Computed values

crystal & system & theory & remark & result \\
\hline
amorphous HfO$_2$ with 6.7×10¹⁴ OH/cm² & reaction [C4H9S]* + HfI4 → I* + [C4H9S]HfI3 at a full inhibitor layer of butanethiol (bound by BuSH + OH* → C4H9S* + H2O; 3.3 per nm²), less one molecule per cell,, 1.19 nm² cell & HSE06-D3(BJ)//r2SCAN+rVV10 & not checked against measurements; from a constrained structure, not a true saddle; one patch of a glass that a learned potential made & transition-state energy (relative to the separated reactants) -1.94 eV; activation barrier (from the adsorbed state) 0.09 eV \\
bare (111) face of copper & reaction Hf(NMe2)4 → C8H23HfN4* + H* (by C-H scission; Hf(NMe2)4 = tetrakis(dimethylamido)hafnium) at a full inhibitor layer of butyl(dimethylamino)dimethylsilane (bound by SiMe2(nBu)(NMe2) → SiC8H20N* + ½ H2; 1.3 per nm²), 1.48 nm² cell & rev-vdW-DF2//r2SCAN+rVV10 & not checked against measurements & transition-state energy (relative to the separated reactants) 0.63 eV; activation barrier (from the adsorbed state) 1.37 eV; reaction energy (from the separated reactants to the adsorbed products) 0.33 eV \\
amorphous SiO$_2$ with 4.1×10¹⁴ OH/cm² & reaction [C2F3O2]* + Ru(EtCp)2 → EtCp* + [C2F3O2]Ru(EtCp) (Ru(EtCp)2 = bis(ethylcyclopentadienyl)ruthenium) at a full inhibitor layer of CF3COOH (bound by CF3COOH + OH* → C2O2F3* + H2O; 3.4 per nm²), less one molecule per cell,, 1.45 nm² cell & HSE06-D3(BJ)//r2SCAN+rVV10 & not checked against measurements; a higher saddle may lie on the way; from a constrained structure, not a true saddle; one patch of a glass that a learned potential made; the slab has a lower form & transition-state energy (relative to the separated reactants) 1.93 eV; activation barrier (from the adsorbed state) 2.73 eV \\
bare (0001) face of ruthenium & reaction [C5H14NSi]* + HfCp(NMe2)3 → NMe2* + [C5H14NSi]Hf(C5H5)(NMe2)2* (HfCp(NMe2)3 = (cyclopentadienyl)tris(dimethylamido)hafnium) at a full inhibitor layer of (dimethylamino)trimethylsilane (bound by SiMe3(NMe2) → SiC5H14N* + ½ H2; 1.9 per nm²), 1.57 nm² cell & rev-vdW-DF2//r2SCAN+rVV10 & not checked against measurements; from a constrained structure, not a true saddle & transition-state energy (relative to the separated reactants) 2.70 eV; activation barrier (from the adsorbed state) 2.77 eV \\
bare (110) face of molybdenum & reaction [C5H7O2]* + Ru(tmm)(CO)3 → [C5H7O2]Ru(tmm)(CO)2* + CO (Ru(tmm)(CO)3 = tricarbonyl(trimethylenemethane)ruthenium) at a full inhibitor layer of acetylacetone (enol) (bound by Hacac → C5H7O2* + ½ H2; 3.3 per nm²), less one molecule per cell,, 1.54 nm² cell & optB88-vdW//r2SCAN+rVV10 & not checked against measurements; from a constrained structure, not a true saddle; the constraint may raise the top & transition-state energy (relative to the separated reactants) 0.79 eV; activation barrier (from the adsorbed state) 1.44 eV \\
amorphous Al$_2$O$_3$ with 7.2×10¹⁴ OH/cm² & reaction SiCl4 → SiCl3* + Cl*, 1.11 nm² cell & optB88-vdW//r2SCAN+rVV10 & r2SCAN+rVV10 missed its lab check on barriers; a higher saddle may lie on the way; one patch of a glass that a learned potential made; other bonds change too; the slab has a lower form & transition-state energy (relative to the separated reactants) -0.64 eV \\
hydrogenated amorphous silicon carbonitride (a-SiCN:H, 21 at.% H, Si$_{46}$N$_{32}$C$_{26}$H$_{28}$ cell) & reaction Si-H + H2O → Si-OH + H2 of one molecule with one Si-H bond, at one 1.46 Å bond picked as typical, with the attacked Si bonded to 1 H and 3 N, and the leaving H to 1 Si & r2SCAN on r2SCAN+rVV10 geometries & barely checked against measurements; the glass is a bond-switching model; this glass's gap and easiest reactions may be those of defects; probably about 0.2 eV too low, to judge by coupled cluster on molecules & transition-state energy (relative to the free gas and the empty glass) 1.88 eV \\
amorphous SiO$_2$ with one OH group per six Si atoms (Si$_{36}$O$_{75}$H$_6$ model) & reaction Si-O + H2 → Si-H + H-O of one molecule with one Si-O bond, at one 1.63 Å bond picked for a low transition state, with the attacked Si bonded to 4 O, and the leaving O to 2 Si at an angle of 138° to the bond & PBE0-D3(BJ) on r2SCAN+rVV10 geometries & barely checked against measurements; the glass is a bond-switching model; probably about 0.2 eV too low, to judge by coupled cluster on molecules & transition-state energy (relative to the free gas and the empty glass) 1.99 eV; activation barrier (from the molecule's lowest state beside the bond) 2.12 eV \\
bare (110) face of tungsten & reaction [C5H14NSi]* + Zr(NMe2)4 → NMe2* + [C5H14NSi]Zr(NMe2)3* (Zr(NMe2)4 = tetrakis(dimethylamido)zirconium) at a full inhibitor layer of (dimethylamino)trimethylsilane (bound by SiMe3(NMe2) → SiC5H14N* + ½ H2; 2.0 per nm²), 1.48 nm² cell & optB88-vdW//r2SCAN+rVV10 & not checked against measurements & transition-state energy (relative to the separated reactants) 1.38 eV; activation barrier (from the adsorbed state) 2.28 eV; reaction energy (from the separated reactants to the adsorbed products) 0.00 eV \\
amorphous Si3N4 with 4.3 NH2 and 4.3 NH per nm² & reaction N-H* + HfCp2Cl2 → N-Hf(C5H5)2Cl* + HCl (HfCp2Cl2 = dichlorobis(cyclopentadienyl)hafnium) at a full inhibitor layer of acetylacetone (enol) (bound by Hacac + NH2* → C5H7O2* + NH3; 3.4 per nm²), 1.16 nm² cell & HSE06-D3(BJ)//r2SCAN+rVV10 & not checked against measurements; from a constrained structure, not a true saddle; its edge-sharing tetrahedra may be unusually reactive; one patch of a glass that a learned potential made; the slab has a lower form & transition-state energy (relative to the separated reactants) 8.34 eV; activation barrier (from the adsorbed state) 9.15 eV; shift of the transition-state energy by the inhibitor (inhibited less uninhibited surface, each at its best site) 8.54 eV \\
clean C54-TiSi$_2$(001) surface & reaction butanal → C4H7O* + H* (by C-H scission), 1.57 nm² cell & optB88-vdW//r2SCAN+rVV10 & r2SCAN+rVV10 missed its lab check on barriers; other bonds change too; the slab has a lower form & transition-state energy (relative to the separated reactants) -1.53 eV \\
amorphous TiO$_2$ with 4.1×10¹⁴ OH/cm² & reaction O-H* + Ru(tmm)(CO)3 → O-Ru(CO)3(tmm·H)* (Ru(tmm)(CO)3 = tricarbonyl(trimethylenemethane)ruthenium) at a full inhibitor layer of butanethiol (bound by BuSH + OH* → C4H9S* + H2O; 2.7 per nm²), less one molecule per cell,, 1.46 nm² cell & r2SCAN+rVV10 & not checked against measurements; one patch of a glass that a learned potential made & transition-state energy (relative to the separated reactants) 0.50 eV; activation barrier (from the adsorbed state) 1.12 eV; shift of the transition-state energy by the inhibitor (inhibited less uninhibited surface, each at its best site) 0.22 eV; reaction energy (from the separated reactants to the adsorbed products) -0.90 eV \\
bare TiN(100) & reaction [C4H7O]* + HfCl4 → Cl* + [C4H7O]HfCl3* at a full inhibitor layer of butanal (bound by butanal → C4H7O* + ½ H2; 5.6 per nm²), less one molecule per cell,, 1.78 nm² cell & r2SCAN+rVV10 & not checked against measurements; from a constrained structure, not a true saddle; the top may be a constrained point on the way into the layer & transition-state energy (relative to the separated reactants) -0.32 eV \\
glassy HfSiO$_4$ & reaction Si-O + H2O → Si-OH + H-O of one molecule with one Si-O bond, at one 1.65 Å bond picked for a low transition state, with the attacked Si bonded to 4 O, and the leaving O to 1 Si and 2 Hf at angles of 102° and 127° to the bond & r2SCAN+rVV10 & barely checked against measurements; a learned potential made the glass; other bonds change too; probably about 0.2 eV too low, to judge by coupled cluster on molecules; the search is unsure in glasses with a metal; the highest of 2 saddles; the attacked bond doesn't fully break; a higher saddle may lie on the way & transition-state energy (relative to the free gas and the empty glass) -0.37 eV \\
hydroxylated m-ZrO$_2$($\bar{1}$11), bridging OH coverage 4.5 nm⁻² & reaction Ru(tmm)(CO)3 → Ru(tmm)(CO)2* + CO (Ru(tmm)(CO)3 = tricarbonyl(trimethylenemethane)ruthenium) at a full inhibitor layer of bis(dimethylamino)dimethylsilane (bound by SiMe2(NMe2)2 + H* → SiC4H12N* + C2H7N; 2.3 per nm²), 1.33 nm² cell & optB88-vdW//r2SCAN+rVV10 & not checked against measurements; from a constrained structure, not a true saddle; the reference layer relaxed to a lower form & transition-state energy (relative to the separated reactants) 5.35 eV; activation barrier (from the adsorbed state) 5.85 eV; shift of the transition-state energy by the inhibitor (inhibited less uninhibited surface, each at its best site) 4.72 eV \\
Cu2O(100) with 5.6 bridging OH per nm² (a model of copper's native oxide) & reaction O-H* + WCl5 → O-WCl4* + HCl, 1.43 nm² cell & rev-vdW-DF2//r2SCAN+rVV10 & r2SCAN+rVV10 missed its lab check on barriers & transition-state energy (relative to the separated reactants) -1.15 eV \\